First-principles data

PBE+D4 gives face-centered cubic gold(111) (slab thickness = 4.7 Å) a surface energy of 1.2 J/m². When Au (fcc, Fm-3m) is measured, the mean surface energy is 1.4 J/m² (solid surface tension). optB88-vdW predicts that MnP-type rhodium germanide(100) (slab thickness = 5.7 Å) (remark: doubtful: it includes the strain energy of another functional's geometry) has a surface energy of 2.0 J/m². DFT (PBEsol) gives the (10-10) surface of Ti3CN2 in P-3m1 (10.5 Å film) (remark: doubtful: it includes the strain energy of another functional's geometry) a surface energy of 3.3 J/m². DFT (PBEsol) gives ZrTi2N3(010) in Immm (slab thickness = 8.7 Å) a surface energy of 1.5 J/m². MEAM (force field) predicts that Li2Mg(100) in Cmcm (slab thickness = 9.8 Å) has a surface energy of 0.5 J/m². PBE+D3 gives ordered Mg0.2Hg0.2Zn0.6S(11-20) in R3m (slab thickness = 7.8 Å) (remark: doubtful: it includes the strain energy of another functional's geometry) a surface energy of 0.6 J/m². DFT (PBEsol) gives Cd2HgSTe2(010) in Imm2 (slab thickness = 6.7 Å) a surface energy of 0.3 J/m². DFT (PBE) gives RhIrO4(100) in Cmmm (slab thickness = 9.6 Å) a surface energy of 1.5 J/m². PBE+D3(BJ) gives the (11-20) surface of CuPt-ordered Ga2PAs in R3m (5.9 Å film) a surface energy of 0.9 J/m². DFT (PBE) predicts that zinc metastannate(001) in C2/m (slab thickness = 23.0 Å) has a surface energy of 0.8 J/m². MACE-MPA-0 (machine-learned potential) predicts that BaCr2As2(101) in I4/mmm (slab thickness = 3.8 Å) (remark: not the ground state) has a surface energy of 0.9 J/m². optB88-vdW predicts that ordered Mg0.25Cd0.75O(010) in Amm2 (slab thickness = 8.7 Å) (remark: doubtful: it includes the strain energy of another functional's geometry) has a surface energy of 2.1 J/m². PET-MAD-S 1.6+D3(BJ) (machine-learned potential) gives ordered CdSe0.5S0.5(100) in Pmn21 (slab thickness = 4.3 Å) a surface energy of 0.4 J/m². DFT (PBE) gives AgNiSn2(10-10) in P-3m1 (slab thickness = 14.3 Å) a surface energy of 0.8 J/m². DFT (PBE) predicts that ordered In0.6Ga0.4P0.2As0.8(11-20) in R3m (slab thickness = 8.4 Å) has a surface energy of 0.5 J/m². DFT (PBEsol) predicts that the (010) surface of CoAuInBi in Pmn21 (14.2 Å film) has a surface energy of 1.0 J/m². DFT (PBEsol) predicts that δ-AuSn(10-10) in P63/mmc (slab thickness = 18.8 Å) has a surface energy of 0.7 J/m². LAK gives zinc-blende gallium phosphide(110) in F-43m (slab thickness = 9.7 Å) (remark: doubtful: it includes the strain energy of another functional's geometry) a surface energy of 0.9 J/m². Experimentally, it has a surface energy of 1.5 J/m² (single crystal, (110) face, indentation bend fracture). DFT (PBEsol) gives the (010) surface of Lu2AlGaB8 in Amm2 (9.2 Å film) a surface energy of 3.0 J/m². DFT-LDA predicts that Ti2Mo2CN(100) in I-4m2 (slab thickness = 4.2 Å) (remark: doubtful: it includes the strain energy of another functional's geometry) has a surface energy of 2.4 J/m². DFT (PBEsol) gives copper(001) in Fm-3m (slab thickness = 7.1 Å) a surface energy of 1.8 J/m². As measured, Cu (Fm-3m) has a mean surface energy of 1.67 J/m² (solid-vapour, used for boundary data at 1065 C). DFT (PBEsol) predicts that Ti2InC MAX phase(11-20) (slab thickness = 7.8 Å) has a surface energy of 2.5 J/m². r2SCAN+SOC predicts that ZrWC2(11-20) in P-6m2 (slab thickness = 9.3 Å) (remark: doubtful: it includes the strain energy of another functional's geometry) has a surface energy of 3.4 J/m². RPBE predicts that the (100) surface of rutile SnO2 in P42/mnm (4.8 Å film) has a surface energy of 0.8 J/m².